Computed values

bare W(110) slab, reaction HfCp(NMe2)3 → C11H22HfN3* + H* (by C-H scission; HfCp(NMe2)3 = (cyclopentadienyl)tris(dimethylamido)hafnium) at a full inhibitor layer of trimethoxy(phenyl)silane (bound by SiPh(OMe)3 → SiC9H13O3* + ½ H2; 1.3 per nm²), less one molecule per cell,, A = 1.48 nm² per cell by r2SCAN+rVV10 (remark: an unconfirmed saddle) => Bader charge on the reacting W atom in the transition state 0.22 e, Bader charge on the reacting C atom in the transition state 0.13 e, Bader charge on the reacting H atom in the transition state -0.20 e